NaCrSe2 in R-3m, -1.5% uniaxial strain along [1-100] by DFT-LDA → largest on-site spin moment 3.301 μ_B; vs measured: unstrained NaCrSe2 (R-3m): ordered moment 2.3 μB (for Cr, neutron diffraction)
VNbHf₂N₄ in C2/m, +1.6% uniaxial strain along [010] by GGA-PBEsol → unit-cell parameter a 10.10 angstrom, unit cell dimension b 3.166 angstrom, c-axis length 5.373 angstrom, density 10.92 g/cm^3, average nearest-neighbour interatomic distance 2.163 angstrom, shortest N–neighbor distance in the first coordination shell 2.151 angstrom
W₂NiLi₂O₈ in P1̄ by GGA-PBE → net spin moment 0.15 μB/atom
TiSnSi₂O₈ in Cmmm by MACE-MPA-0 (machine-learned potential) → bulk modulus B0 233 GPa
W4Cr in R-3m, -3% biaxial strain in the (11-20) plane, other dimensions held by GGA-PBEsol → mean density of states in a window of roughly ±0.2 eV centred on EF 0.541 states/eV per atom, E_strained − E_unstrained 65.62 meV per atom, ⟨σ∥⟩ (tension positive) -25.11 GPa
GeSi3C3Sn in P3m1, at 3 GPa by GGA-PBEsol → mean density of states in a window of roughly ±0.2 eV centred on EF 0.175 states/eV per atom
NbPt2 in Immm, on the lattice of VPt2 by vdW-DF-cx → mean density of states in a window of roughly ±0.2 eV centred on EF 0.473 states/eV per atom, mean Fermi velocity ⟨vF⟩ 6.789 10⁵ m/s
PNbS₄ in I4̄ by GGA-PBEsol → unit-cell parameter a 5.587 angstrom, c-axis length 9.461 angstrom, density 2.835 g/cm^3, average nearest-neighbour interatomic distance 2.165 angstrom, shortest P–neighbor distance in the first coordination shell 2.135 angstrom, first-shell P bond distance (max.) 2.135 angstrom